| formula | symmetry | case | theory | remark | CQ(⁹¹Zr) [MHz] |
|---|---|---|---|---|---|
| monoclinic ZrO2 | P21/c | Cl on O's site, charge 0, spin 1/2, on the O site with 3 Zr at a mean 2.09 Å, about C1 symmetry, nucleus: Zr with 7 O at 2.06 to 2.30 Å, 3.3 Å from the atom with the most spin | PBEsol on HSE06 geometries | not checked against measurements | -19.8 |